| formula | case | theory | remark | result |
|---|---|---|---|---|
| reaction AlH(Cp)* → AlH* + (Cp)* on Al/Cu-terminated θ-CuAl2(101) | - | harmonic transition-state theory on r2SCAN+rVV10//rev-vdW-DF2 | the same calculation in rev-vdW-DF2 missed its lab check on barriers; DFT didn't follow the whole path | log10 of the forward rate constant in s⁻¹ at 200 °C 6.1; log10 of the forward rate constant in s⁻¹ at 300 °C 7.1; log10 of the forward rate constant in s⁻¹ at 400 °C 7.8; log10 of the backward rate constant in site⁻¹ s⁻¹ at 300 °C and unit coverages 7.9 |
| reaction Ni(CH2CHCH2)(Cp)* → Ni(cyclo[CCHCHCHCH])(CH2CHCH2)* + H* on Ni-terminated δ-Ni2Si(100) (axes b < a < c) precovered with 22.9 Ni per nm² | surface cell area 1.05 nm² | harmonic transition-state theory on rev-vdW-DF2 | this method missed its lab check on clean surfaces' barriers; an adsorbate's ring lies on the surface, and has nearly left its metal; an adsorbed state may be short-lived; the program warned about an electronic state; may be too fast, as any rise to the separated fragments isn't counted | log10 of the forward rate constant in s⁻¹ at 200 °C 6.2; log10 of the forward rate constant in s⁻¹ at 300 °C 7.3; log10 of the forward rate constant in s⁻¹ at 400 °C 8.1 |